{"compound": "BTO (BaTiO₃)", "space_group": "Pm", "system": "neutral oxygen-site vacancy (next to 2 Ti), 30-atom cell", "method": "PBE0", "remark": "doubtful: the moment doesn't fit the electron count, so bands are partly filled on this k-mesh", "calculated width of the largest electronic gap close to E_F [eV]": 2.430, "calculated energy gap between occupied and unoccupied states [eV]": 0.000, "net spin magnetisation per cell [μB]": 1.5, "maximum local spin moment [μB]": 0.360, "experiment": "BaTiO3 (P4mm): band gap = 3.3 eV (n-type)"}
{"compound": "Sc₂AgGa₂", "space_group": "C2/m", "method": "DFT (r2SCAN)", "cell length a [Å]": 10.34, "length of lattice vector b [Å]": 4.248, "lattice constant c [Å]": 9.770, "ρ_calc [g cm⁻³]": 5.839, "mean nearest-neighbor separation [Å]": 2.668, "conventional unit-cell parameter β [deg]": 116.6}
{"compound": "(101̄1)-oriented Sn₃As₂S₆ surface", "space_group": "P3̄", "system": "13.2 Å film", "method": "SCAN+rVV10", "calculated E_g [eV]": 1.3}
{"compound": "Sr₂Pd₂Zn₃", "space_group": "C2/m", "method": "DFT (PBEsol)", "K_0 [GPa]": 59}
{"compound": "EuGa", "space_group": "C2/m", "method": "PET-OMat-S (machine-learned potential)", "isotropic shear modulus μ (Hill approximation) [GPa]": 22.44, "VRH-averaged elastic modulus E [GPa]": 55.58, "Poisson's ratio (Voigt–Reuss–Hill average)": 0.239, "longitudinal acoustic velocity (polycrystalline average) [km s⁻¹]": 3.040, "speed of sound (shear waves, polycrystal) [km s⁻¹]": 1.781, "Debye temperature (elastic) [K]": 198.4}
{"compound": "Sb₄Te₃", "space_group": "R3̄m", "system": "ruthenium dopant on an antimony site (6-fold site), 1 in 16", "method": "DFT (r2SCAN)", "cell length a [Å]": 4.282, "lattice constant c [Å]": 42.74, "mean distance between the dopant and its 6 nearest neighbours [Å]": 2.728, "ΔV_atom/V_atom [%]": -3.091}
{"compound": "TaWSSe₃", "space_group": "P6̄m2", "system": "neutral selenium-site vacancy (site 2 of 3), 36-atom cell, from the pure elements", "method": "rVV10", "E_f [eV]": 2.3}
{"compound": "Ca5Pd4Ag", "space_group": "P4/mmm", "system": "(101) surface, 3.4 Å film", "method": "DFT (PBEsol)", "remark": "doubtful", "density of electronic states g(E) within roughly 0.2 eV on either side of the Fermi level [states/eV per atom]": 0.520}
{"compound": "(110)-oriented ordered HgS₀.₅Se₀.₅ surface", "space_group": "I4̄2d", "system": "12.7 Å film", "method": "HISS", "calculated E_g [eV]": 1.3}
{"compound": "zinc-blende SiGe", "space_group": "F-43m", "system": "Nb substituting for Si, 1 in 27", "method": "vdW-DF-cx", "net spin magnetisation per cell [μB]": 1, "maximum local spin moment [μB]": 0.817}
{"compound": "La₃YSb₄", "space_group": "Cmmm", "system": "neutral antimony-site vacancy (next to 4 La and 2 Y), 32-atom cell", "method": "DFT (r2SCAN)", "density of electronic states g(E) within roughly 0.4 eV on either side of the Fermi level [states/eV per atom]": 0.278}
{"compound": "PbSn₂ZnSe₂S₂", "space_group": "P1", "method": "hybrid DFT (HSE06)", "remark": "doubtful: it includes the strain energy of another functional's geometry", "PbSn₂ZnS₄–PbSn₂ZnSe₄ mixing energy (Cm endmembers as reference) [meV per atom]": 3.467}
{"compound": "RuNi₂Cu₂Al₅", "system": "film with its surfaces parallel to the (110) planes, about 8 Å thick (on the ordered crystal's own axes), with Ti for the outermost Al", "method": "optB88-vdW", "work function φ [eV]": 4.4}
{"compound": "Al5N2PSbAs", "space_group": "Cm", "method": "DFT (PBEsol)", "remark": "doubtful: the cell and its end members may not have kept one structure", "Al₅N₂PAs₂–Al₅N₂PSb₂ mixing energy (Imm2 endmembers as reference) [meV per atom]": 11.48}
{"compound": "BaCo₂B₂", "space_group": "I4/mmm", "method": "hybrid DFT (HSE06)", "density of electronic states g(E) within roughly 0.2 eV on either side of the Fermi level [states/eV per atom]": 0.220}
{"compound": "Li₂ZnSiSe₂Te₂", "space_group": "C2", "method": "DFT (PBEsol)", "mean Se–neighbor distance (4 nearest neighbors) [Å]": 2.444}
{"compound": "Ga₂SnBi₂", "space_group": "I4/mmm", "method": "DFT (PBEsol)", "E_f [eV/atom]": 0.1}
{"compound": "TaSn₂S₂Se₄", "space_group": "P3m1", "method": "optB88-vdW", "density of electronic states g(E) within roughly 0.4 eV on either side of the Fermi level [states/eV per atom]": 0.271}
{"compound": "ordered SnS₀.₂₅Se₁.₇₅", "space_group": "Cm", "system": "atomically thin sheet, 2 layers", "method": "rVV10", "remark": "doubtful", "electron effective mass m* [m_0]": 0.34}
{"compound": "silver indium diselenide (AgInSe₂)", "space_group": "R3̄m", "system": "manganese dopant on a silver site, 1 in 7", "method": "DFT (r2SCAN)", "density of electronic states g(E) within roughly 0.4 eV on either side of the Fermi level [states/eV per atom]": 0.101, "spin polarisation in the vicinity of the Fermi level [%]": 1.76, "net spin magnetisation per cell [μB]": 5.048, "maximum local spin moment [μB]": 4.566}
{"compound": "Zr2PtGe2", "space_group": "C2/m", "system": "(100) surface, 8.9 Å film", "method": "SOGGA", "density of electronic states g(E) within roughly 0.2 eV on either side of the Fermi level [states/eV per atom]": 0.712}
{"compound": "BaN₃Cl", "space_group": "P2₁/m", "system": "phosphorus dopant on a nitrogen site (3-fold site), 1 in 18", "method": "r2SCAN+D3(BJ)-ATM", "ΔE_sub [eV]": 1.1}
{"compound": "MgZnGeSi₂O₈", "space_group": "Cm", "method": "SevenNet-l3i5 (machine-learned potential)", "volume per atom [Å3/atom]": 11}
{"compound": "BaPd2Ga", "space_group": "Pmmn", "method": "DFT (PBEsol)", "remark": "without LO-TO splitting", "ω_max(Γ) [cm^-1]": 232}
{"compound": "ordered CdSe₀.₄S₀.₂Te₀.₄", "space_group": "Imm2", "method": "SevenNet-l3i5+D3(BJ) (machine-learned potential)", "isotropic shear modulus μ (Hill approximation) [GPa]": 12.07, "VRH-averaged elastic modulus E [GPa]": 33.27, "max. Γ phonon freq. (computed cell) [cm^-1]": 251.4, "Cd₅S₃Te₂–Cd₅Se₃Te₂ mixing energy (Imm2 endmembers as reference) [meV per atom]": 0.399, "Poisson's ratio (Voigt–Reuss–Hill average)": 0.378, "longitudinal acoustic velocity (polycrystalline average) [km s⁻¹]": 3.331}
{"compound": "NiCu", "space_group": "P6₃/mmc", "method": "DFT (PBEsol)", "calculated E_g [eV]": 0.0}
{"compound": "RhCu3", "space_group": "I4/mmm", "system": "Fe substituting for Cu (site 1 of 2), 1 in 24", "method": "r2SCAN+rVV10", "density of electronic states g(E) within roughly 0.4 eV on either side of the Fermi level [states/eV per atom]": 0.687, "spin polarisation in the vicinity of the Fermi level [%]": -14.66, "net spin magnetisation per cell [μB]": 5.827, "maximum local spin moment [μB]": 3.395}
{"compound": "YAu8Al4", "space_group": "C2/m", "system": "neutral H interstitial, 26-atom cell", "method": "hybrid DFT (HSE06)", "density of electronic states g(E) within roughly 0.4 eV on either side of the Fermi level [states/eV per atom]": 0.266}
{"compound": "CuGe₂As₃", "space_group": "Cm", "system": "sulfur dopant on an arsenic site (next to 2 Cu and 2 Ge), 1 in 15", "method": "hybrid DFT (HSE06)", "density of electronic states g(E) within roughly 0.4 eV on either side of the Fermi level [states/eV per atom]": 0.144}
{"compound": "Pt₅PdCu₄", "space_group": "P4/mmm", "method": "DFT (r2SCAN)", "cell length a [Å]": 2.749, "lattice constant c [Å]": 18.24, "ρ_calc [g cm⁻³]": 16.09, "mean nearest-neighbor separation [Å]": 2.647, "smallest interatomic separation [Å]": 2.635}
{"compound": "8H-silicon carbide", "system": "manganese dopant on a silicon site (site 2 of 4), 3.12% Mn", "method": "DFT (r2SCAN)", "net spin magnetisation per cell [μB]": 3, "maximum local spin moment [μB]": 2.820}
{"compound": "(110)-oriented Hf₂VPt surface", "space_group": "P4/mmm", "system": "9.2 Å film", "method": "PBEsol+SOC", "remark": "doubtful: the run may have ended in a false, metastable or unconverged electronic or spin state", "work function φ [eV]": 4.3}